{"compound": "am-InGaZnO4", "system": "O atom (bonded to 1 In, 2 Ga and 1 Zn; 3.66 Å from the defect) at interstitial H (charge -1; as H on metal; nearest metals Zn at 1.6 Å, Ga at 1.7 Å, Zn at 3.0 Å, Zn at 3.2 Å and Ga at 3.3 Å)", "method": "LAK on r2SCAN geometries", "remark": "such values missed their lab check; a learned potential made the glass; usually not the lowest form at this charge", "C_Q(¹⁷O) [MHz]": -3.04}